We ran DFT (r2SCAN) on TiPd8In2 in C2/m and found that its interband ε2 (3 eV) is 13 and its interband ε2 (5 eV) is 5.6. We ran DFT (r2SCAN) on Lu3Pd4 in R-3, No. 148 and found that its interband ε2 (0.5 eV) is 93, its interband ε2 (0.75 eV) is 67, its interband ε2 (1 eV) is 47, its interband ε2 (1.25 eV) is 30, its interband ε2 (1.5 eV) is 17 and its interband ε2 (2 eV) is 9.5.